monoclinic Sc5ZrRu6 (C2/m, #12), Ti_Sc center (site 3 of 3), 1-in-10 replacement by PBEsol → DOS within ~0.4 eV of EF 0.762 states/eV per atom
monoclinic Sn4BiAs2 (C2/m, #12) by PBEsol → DOS within ~0.4 eV of EF 0.406 states/eV per atom